Sr2Sc2O5 [P4/mmm], holes
functional: r²SCAN + SOC
Seebeck coefficient at 600 K and a carrier concentration of 1e+18 cm⁻³: 657 uV/K
Seebeck coefficient at 600 K and a carrier concentration of 1e+19 cm⁻³: 459 uV/K
Seebeck coefficient at 600 K and a carrier concentration of 1e+20 cm⁻³: 263 uV/K
Seebeck coefficient at 600 K and a carrier concentration of 1e+21 cm⁻³: 104 uV/K

orthorhombic Cu3SbS4 [Pmn21], conduction electrons
functional: r²SCAN + SOC
remark: The undoped crystal's own electrons and holes change the coefficient by 10 μV/K or more up to 10¹⁹ per cm³ at 300 K, up to 10²⁰ at 600 K and up to 10²¹ at 900 K, and the second set's often at heavier doping and lower temperature too. Those values hang on the gap, and on giving electrons and holes the same relaxation time. r2SCAN usually makes a gap too narrow. HSE06 gives these bands a gap of 0.49 eV
Seebeck coefficient at 600 K and a carrier concentration of 1e+18 cm⁻³: -46 uV/K
Seebeck coefficient at 600 K and a carrier concentration of 1e+19 cm⁻³: -56 uV/K
Seebeck coefficient at 600 K and a carrier concentration of 1e+20 cm⁻³: -128 uV/K
Seebeck coefficient at 600 K and a carrier concentration of 1e+21 cm⁻³: -97 uV/K

ZrRhP [Pnma], holes
functional: HSE06 + SOC
Seebeck coefficient at 600 K and a carrier concentration of 1e+18 cm⁻³: 0 uV/K
Seebeck coefficient at 600 K and a carrier concentration of 1e+19 cm⁻³: 3 uV/K
Seebeck coefficient at 600 K and a carrier concentration of 1e+20 cm⁻³: 32 uV/K
Seebeck coefficient at 600 K and a carrier concentration of 1e+21 cm⁻³: 81 uV/K

monoclinic K2Ag4S3 [C2/m], conduction electrons
functional: HSE06 + SOC
Seebeck coefficient at 600 K and a carrier concentration of 1e+18 cm⁻³: -456 uV/K
Seebeck coefficient at 600 K and a carrier concentration of 1e+19 cm⁻³: -263 uV/K
Seebeck coefficient at 600 K and a carrier concentration of 1e+20 cm⁻³: -104 uV/K

orthorhombic GeB4O7 [Pmn21], mobile holes (h⁺)
functional: HSE06 + SOC
Seebeck coefficient at 600 K and a carrier concentration of 1e+18 cm⁻³: 705 uV/K
Seebeck coefficient at 600 K and a carrier concentration of 1e+19 cm⁻³: 508 uV/K
Seebeck coefficient at 600 K and a carrier concentration of 1e+20 cm⁻³: 315 uV/K
Seebeck coefficient at 600 K and a carrier concentration of 1e+21 cm⁻³: 156 uV/K

CuBSe2 [C2/m], holes
functional: r²SCAN + SOC
remark: The undoped crystal's own electrons and holes change the coefficient by 10 μV/K or more up to 10²¹ per cm³ at 300 K, up to 10²¹ at 600 K and up to 10²¹ at 900 K, and the second set's often at heavier doping and lower temperature too. Those values hang on the overlap, and on giving electrons and holes the same relaxation time. r2SCAN can close a real gap
Seebeck coefficient at 600 K and a carrier concentration of 1e+18 cm⁻³: 15 uV/K
Seebeck coefficient at 600 K and a carrier concentration of 1e+19 cm⁻³: 15 uV/K
Seebeck coefficient at 600 K and a carrier concentration of 1e+20 cm⁻³: 17 uV/K
Seebeck coefficient at 600 K and a carrier concentration of 1e+21 cm⁻³: 22 uV/K

beta′-molybdenum(VI) oxide [P21/c], mobile holes (h⁺)
functional: r²SCAN + SOC
Seebeck coefficient at 600 K and a carrier concentration of 1e+18 cm⁻³: 780 uV/K
Seebeck coefficient at 600 K and a carrier concentration of 1e+19 cm⁻³: 582 uV/K
Seebeck coefficient at 600 K and a carrier concentration of 1e+20 cm⁻³: 383 uV/K
Seebeck coefficient at 600 K and a carrier concentration of 1e+21 cm⁻³: 186 uV/K

Sr3ZnNb2O9 [P-3m1], electrons
functional: r²SCAN + SOC
Seebeck coefficient at 600 K and a carrier concentration of 1e+18 cm⁻³: -650 uV/K
Seebeck coefficient at 600 K and a carrier concentration of 1e+19 cm⁻³: -454 uV/K
Seebeck coefficient at 600 K and a carrier concentration of 1e+20 cm⁻³: -275 uV/K
Seebeck coefficient at 600 K and a carrier concentration of 1e+21 cm⁻³: -151 uV/K